Task: estimate the LDA result for orthorhombic SrLa3Si8 (C222).
Answer: mean distance from La to its 12 nearest neighbours 3.196 Å